Simulation summary

We ran r2SCAN+rVV10 on the reaction O-H* + Hf(MeCp)2Me(OMe) → O-Hf(MeCp)2Me* + MeOH (Hf(MeCp)2Me(OMe) = methoxo(methyl)bis(methylcyclopentadienyl)hafnium) at a full inhibitor layer of bis(dimethylamino)dimethylsilane (bound by SiMe2(NMe2)2 + H* → SiC4H12N* + C2H7N; 2.1 per nm²), less one molecule per cell, on amorphous SiO2 with 4.1 OH per nm² (1.45 nm² cell) (remark: one patch of a glass that a learned potential made; the reference layer relaxed to a lower form; the slab has a lower form) and found that its reacting H-O distance at the transition state (shorter of two) is 1.15 Å, its reacting H-O distance at the transition state (longer of two) is 1.23 Å, its reacting Hf-O distance at the transition state (shorter of two) is 2.12 Å and its reacting Hf-O distance at the transition state (longer of two) is 2.62 Å.